DFT results

tetragonal CuN2Na5 [I4/mmm] / mBEEF / volume per atom 22.5 Å3/atom
rhombohedral AlPtSr2 [R3m] / r²SCAN+rVV10 / near-Fermi-level density of states (DOS, window half-width ≈ 0.2 eV) 0.795 states/eV per atom / ⟨vF⟩ 4.318 10⁵ m/s